gaseous SiMe2I (name: iododimethylsilicon) was studied in CCSD(T)//ωB97X-D3(BJ) (remark: not checked against measurements), where its vertical ionization energy equals 7.59 eV, its IP_ad equals 6.64 eV, its electron affinity at the fixed neutral geometry equals 1.03 eV, its adiabatic electron affinity (EA_a) equals 1.86 eV and its vertical photodetachment energy of the anion equals 2.47 eV.

Within PBE0-D3(BJ)//ωB97X-D3(BJ), gaseous SbH2(OMe) (name: dihydrido(methoxo)antimony) (remark: not checked against measurements) is found to have a vertical ionization energy of 9.76 eV, an IP_ad of 8.92 eV, an adiabatic electron affinity (EA_a) of 0.11 eV and a vertical photodetachment energy of the anion of 0.55 eV.

Within ωB97M-V//ωB97X-D3(BJ), gaseous SiH2F2 (name: difluorosilane) is found to have a vertical ionization energy of 12.82 eV and an IP_ad of 12.04 eV.

gaseous Fe(NO)2 (name: dinitrosyliron) was studied in r2SCAN-D4//ωB97X-D3(BJ) (remark: not checked against measurements; not a one-electron transition, so may not be a spectrum's first strong band), where its vertical ionization energy equals 9.19 eV.

gaseous SiCl2(AsH3) (name: (arsine)dichlorosilicon) was studied in PBE0-D3(BJ)//ωB97X-D3(BJ) (remark: not checked against measurements), where its vertical ionization energy equals 8.50 eV, its IP_ad equals 7.76 eV, its EA_ad (anion is a loosely bound fragment complex) equals 1.22 eV and its E(neutral) − E(anion) at the optimised anion geometry (weakly bound fragments) equals 1.68 eV.

gaseous TiI4 (name: titanium tetraiodide) was studied in r2SCAN-D4//ωB97X-D3(BJ), where its vertical ionization energy equals 8.85 eV.

Within ωB97M-V//ωB97X-D3(BJ), gaseous GaMe2(NHMe) (name: dimethyl(methylamido)gallium) is found to have a vertical ionization energy of 8.44 eV.

gaseous AsH(OH) (name: hydrido(hydroxo)arsenic) was studied in r2SCAN-D4//ωB97X-D3(BJ) (remark: not checked against measurements), where its vertical ionization energy equals 8.53 eV, its IP_ad equals 8.46 eV, its electron affinity at the fixed neutral geometry equals 0.54 eV, its adiabatic electron affinity (EA_a) equals 0.85 eV and its vertical photodetachment energy of the anion equals 1.08 eV.